Calculated properties

| Crystal | Case | Functional | Remark | Thermodynamic charge-state transition energy (+1/0) measured from the valence band top of 4H-SiC [eV] |
|---|---|---|---|---|
| C interstitial at SiO₂/4H-SiC interfaces on the two polar faces | 6.1 Å into the 4H-SiC from interface 2, the C face, (000-1), of 4H-SiC against SiO2, bonded to 1 C + 2 Si at charge +2, bonded to 4 Si at charge -2 | r2SCAN | one site in one model; the same calculation in HSE06 missed its lab check | 1.15 |